Formula, Space group, System, Functional, Result
AuBi, P6_3/mmc, -, r2SCAN, volume 25.6 Å³ per atom
Sc3RuAl3Sn2, P-62m, -, PBEsol+DMFT, largest lasting moment of a d shell in the paramagnet 0.032 μB; largest instantaneous moment of a d shell 1.420 μB; mass enhancement of the quasiparticles 1.013
Cs2PdTe2, Immm, "(010) face, 8.2 Å thick layer", HSEsol+SOC, calculated band gap 1.55 eV
AlGa4N2P3, Cm, -, SevenNet-l3i5 (machine-learned potential), volume 17.1 Å³ per atom
CdCoO2, P4/mmm, -, WC, calculated band gap 0.00 eV
Mn3N2, I4/mmm, "Bi_Mn (5-fold site), site fraction 1/24", PBEsol, substitution energy 5.02 eV
orthorhombic AgInSe2, -, "(100) face, 3.7 Å thick layer", optB88-vdW, ionization potential 5.91 eV
AuCs3Rb2Sb2, R-3m, -, BEEF-vdW, calculated band gap 0.80 eV
Al5Rh6Ti, Cmmm, "(010) face, 12.6 Å thick layer", r2SCAN, surface energy 1.81 J/m²
Ti3Cu2, I4/mmm, "(110) surface, 6.5 Å film", HSE06, work function 4.40 eV
MgNi2P2, I4/mmm, "(100) face, 9.6 Å thick layer", HSE06, work function 4.54 eV
Fe3Ta2Zr, P4/mmm, "(101) face, 11.6 Å thick layer", r2SCAN, calculated band gap 0.00 eV